Cu2Al2SeS3 (space group C2)
functional: PET-MAD-S 1.6 (machine-learned potential)
formation enthalpy: -0.93 eV/atom

Sc2TiAl (space group Fm-3m)
functional: r²SCAN
remark: doubtful
formation enthalpy: -0.25 eV/atom

BaCa3Te4 (space group P4/mmm)
functional: DFT-LDA
formation enthalpy: -1.68 eV/atom

TiZr2Al (space group I4/mmm)
functional: GGA-PBEsol
formation enthalpy: -0.25 eV/atom